Simulation summary

In the lab, Na (bcc, Im-3m) shows a mean surface energy of 0.273 J/m² (polycrystal, ultrasonic measurement). At the r²SCAN+D3(BJ) level, bcc sodium(111) (9.6 Å film) (remark: doubtful: it includes the strain energy of another functional's geometry) shows a surface formation energy of 0.32 J/m².